anticotunnite sodium sulfide, Cd incorporated on the Na sublattice (3-fold site), on 1 of 16 sublattice sites | DFT (PBEsol) (remark: doubtful: the moment doesn't fit the electron count, so bands are partly filled on this k-mesh) | net spin magnetisation per cell: 0.628 Bohr magnetons | max. atomic spin moment ms: 0.098 Bohr magnetons
ordered Rb₀.₅K₀.₅H (R-3m), neutral H self-interstitial, simulation box of 28 atoms | DFT-LDA | net spin magnetisation per cell: 1 Bohr magnetons | max. atomic spin moment ms: 0.033 Bohr magnetons
WMoS2Se2 (P3m1), neutral Mo vacancy, 24-atom cell | DFT (PBE) | net spin magnetisation per cell: 0.000 Bohr magnetons | max. atomic spin moment ms: 0.000 Bohr magnetons
ordered HgSe₀.₅Te₀.₅ (P3m1), Mn incorporated on the Hg sublattice (next to 1 Se and 3 Te), on 1 of 18 sublattice sites | PBE0 (remark: doubtful: the k-mesh, or the interpolation on it, may be too coarse) | net spin magnetisation per cell: 3 Bohr magnetons